formula & symmetry & case & method & remark & result \\
\hline
Rb2NaInF6 & Fm-3m & neutral F interstitial, 30-atom cell, from the pure elements & r2SCAN+D3(BJ)-ATM & doubtful: it includes the strain energy of another functional's geometry & formation energy E$_{f}$ 0.59 eV \\
TaMoS$_{2}$Se$_{2}$ & Pmc2$_{1}$ & neutral antisite Ta on the Mo sublattice, 24-atom supercell & N12 & - & electronic density of states near the Fermi level (within about 0.4 eV) 0.538 states/eV per atom \\
Ti4CrAlC2 & P-6m2 & - & DFT (r2SCAN) & - & enthalpy of formation -0.60 eV atom⁻¹ \\
ordered Sr$_{0.5}$Ca$_{2.5}$Zn$_{2}$(110) slab & P4/mmm & 10.4 Å thin film & hybrid DFT (HSE06) & doubtful: it includes the strain energy of another functional's geometry & surface energy 0.55 J/m² \\